We ran r²SCAN on Zr4PdGe in P4/mcc and found that its B_0 is 127 GPa.
We ran r²SCAN + spin-orbit coupling on Y2NBr3 in C2/m, No. 12 and found that its valence-band spin-splitting energy is 0.00 meV, its k-linear spin-splitting coefficient of the valence band is 0.00 eV Å, its spin-orbit-induced spin splitting in the conduction band is 0.00 meV and its SOC-induced spin-splitting parameter α (conduction band) is 0.00 eV Å.